Calculated properties

Hf2Zr2Ni2In5 (P2/m) | r²SCAN | reflectance (450 nm): 51 % | reflectance (550 nm): 52 % | reflectance (633 nm): 53 % | reflectance (650 nm): 54 %
MnIrZn2 (I4/mmm) | r²SCAN | bulk modulus: 162 GPa
cubic ScLa₃O (No. 221) | r2SCAN+rVV10 | bulk modulus: 60 GPa
orthorhombic VNbS₂ (No. 62) | r²SCAN | states at the Fermi level per eV per atom of its element (Nb 4d): 0.40 | states at the Fermi level per eV per atom of its element (V 3d): 0.35 | states at the Fermi level per eV per atom of its element (S 3p): 0.024
ZrAu9 (C2/m) | r²SCAN | electrons per atom (filled shells, Zr 4d): 3.1 | band centre from the Fermi level (filled shells, Zr 4d): -3.23 eV | electrons per atom (filled shells, Au 5d): 9.7 | band centre from the Fermi level (filled shells, Au 5d): -4.55 eV
Rh2TaGa (I4/mmm) | r²SCAN | wavelength (dip in reflectance): 700 nm | reflectance (dip in reflectance): 49 %
monoclinic Pt₈Pd₂Ta (No. 12) | r²SCAN | mean Bader basin volume (Ta): 11.2 Å³ | mean Bader basin volume (Pd): 14.3 Å³ | mean Bader basin volume (Pt): 16.2 Å³
tetragonal BiZnPd₆ (No. 123) | r²SCAN | plasma frequency: 3.69 eV | rms Fermi velocity: 3.36 ×10⁵ m/s | resistivity times mean free path: 14.4 ×10⁻¹⁶ Ω m² | lowest plasma frequency: 3.61 eV | highest plasma frequency: 3.85 eV | resistivity times mean free path along best axis: 12.4 ×10⁻¹⁶ Ω m²
cubic GaIrCoTi (No. 216) | r²SCAN | colour CIELAB (L*): 74 | colour CIELAB (a*): -2 | colour CIELAB (b*): -5 | colour CIELAB (C*): 6
trigonal MgSr₂H₆ (No. 164) | r2SCAN + spin-orbit coupling | valence spin splitting: 0.00 meV | valence spin splitting coefficient α: 0.00 eV Å | conduction spin splitting: 0.00 meV | conduction spin splitting coefficient α: 0.00 eV Å
Zr6AlC4 (Cmcm) | r²SCAN | shear modulus: 118 GPa | Young's modulus: 288 GPa | Poisson ratio: 0.22 | density: 6.10 g/cm³ | hydrostatic bulk modulus: 168 GPa | universal anisotropy index: 0.13
rhombohedral Al₆Ga₁₂Pd (No. 148) | r²SCAN | states at the Fermi level: 0.33 per eV per atom
hexagonal Y₁₅Si₉C (No. 186) | r²SCAN | magnetic moment: 0.03 μB per atom
tetragonal Au₂KO₄ (No. 88) | r²SCAN | plasma frequency: 1.74 eV | rms Fermi velocity: 2.36 ×10⁵ m/s | resistivity times mean free path: 39.5 ×10⁻¹⁶ Ω m² | lowest plasma frequency: 1.44 eV | highest plasma frequency: 2.23 eV | resistivity times mean free path along best axis: 25.0 ×10⁻¹⁶ Ω m²
rhombohedral NiYO₃ (No. 167) | r2SCAN+U | interband ε2 (0.5 eV): 4.1 | interband ε2 (0.75 eV): 4.5 | interband ε2 (1 eV): 5.9 | interband ε2 (1.25 eV): 6.5 | interband ε2 (1.5 eV): 5.5 | interband ε2 (2 eV): 3.3
tetragonal CrCoCuO₄ (No. 91) | r2SCAN+U | mean Bader basin volume (Cu): 7.8 Å³ | mean Bader basin volume (Co): 10.9 Å³ | mean Bader basin volume (Cr): 7.4 Å³ | mean Bader basin volume (O): 11.4 Å³
trigonal Mo₄Ta₅ (No. 164) | r²SCAN | interband ε2 (0.5 eV): 88 | interband ε2 (0.75 eV): 39 | interband ε2 (1 eV): 26 | interband ε2 (1.25 eV): 25 | interband ε2 (1.5 eV): 23 | interband ε2 (2 eV): 22
hexagonal GaNbScC (No. 187) | r²SCAN | mean Bader basin volume (Sc): 10.6 Å³ | mean Bader basin volume (Nb): 14.0 Å³ | mean Bader basin volume (Ga): 23.6 Å³ | mean Bader basin volume (C): 13.6 Å³
orthorhombic AgSr₂N (No. 63) | r²SCAN (remark: metallic, and in good metals electrons carry most of the heat) | bulk over shear modulus: 1.79 | longitudinal sound speed: 3.87 km/s | transverse sound speed: 2.19 km/s | mean sound speed: 2.44 km/s | Debye temperature: 251 K | minimum lattice thermal conductivity: 0.55 W/(m K)
monoclinic AmI₂ (No. 14) | r2SCAN+rVV10 | elastic constant (C11): 22.8 GPa | elastic constant (C12): 18.6 GPa | elastic constant (C13): 13.3 GPa | elastic constant (C22): 50.8 GPa | elastic constant (C23): 13.1 GPa | elastic constant (C33): 34.4 GPa
Na2LaScTe4 (P2/m) | HSE06 | theoretical least direct gap: 1.68 eV | theoretical band gap with spin-orbit coupling: 1.39 eV | theoretical least direct gap with spin-orbit coupling: 1.39 eV
orthorhombic In₃Zr₁₂Sb (No. 47) | r²SCAN | states at the Fermi level per eV per atom of its element (Zr 4d): 1.07 | states at the Fermi level per eV per atom of its element (In 5s): 0.034 | states at the Fermi level per eV per atom of its element (In 5p): 0.30 | states at the Fermi level per eV per atom of its element (Sb 5s): 0.032 | states at the Fermi level per eV per atom of its element (Sb 5p): 0.25
triclinic C₂₀H₁₆N₄O₁₆Pr₂ (No. 2) | r2SCAN+rVV10 | elastic constant (C24): -9.0 GPa | elastic constant (C25): 2.2 GPa | elastic constant (C26): -2.3 GPa | elastic constant (C34): -10.9 GPa | elastic constant (C35): -3.6 GPa | elastic constant (C36): 1.4 GPa
orthorhombic Cu₅Pt₆W (No. 65) | r²SCAN | formation energy: -0.21 eV per atom
Ba6Y2Co4O15 (P2/c) | r2SCAN+U | nearest neighbours (Co–O): 1.79 Å | nearest neighbours (Y–O): 2.20 Å | nearest neighbours (Ba–O): 2.58 Å
rhombohedral MoMg₃H₆ (No. 148) | r2SCAN + spin-orbit coupling | valence spin splitting: 0.00 meV | valence spin splitting coefficient α: 0.00 eV Å | conduction spin splitting: 0.00 meV | conduction spin splitting coefficient α: 0.00 eV Å
monoclinic AlIn₂Y₂ (No. 12) | r²SCAN | mean Bader basin volume (Y): 18.5 Å³ | mean Bader basin volume (In): 33.6 Å³ | mean Bader basin volume (Al): 21.7 Å³
orthorhombic Zn₅Hf₃ (No. 63) | r²SCAN | states at the Fermi level per eV per atom of its element (Hf 5d): 1.06 | states at the Fermi level per eV per atom of its element (Zn 3d): 0.019
monoclinic InSr₂N (No. 11) | r2SCAN+rVV10 | states at the Fermi level: 0.26 per eV per atom
tetragonal Al₄Mn₅Ta (No. 123) | r²SCAN | theoretical band gap with spin-orbit coupling: 0.00 eV
orthorhombic Ga₃Zn₃Zr₂ (No. 47) | r²SCAN | states at the Fermi level: 0.23 per eV per atom
orthorhombic FrCuCmS₃ (No. 63) | r2SCAN+rVV10 | sizes of spin moments (with spin-orbit coupling, Cu): 0.28 μB | sizes of spin moments (with spin-orbit coupling, Cm): 6.34 μB | sizes of spin moments (with spin-orbit coupling, S): 0.13 μB | net spin moment (with spin-orbit coupling): 5.84 μB per formula unit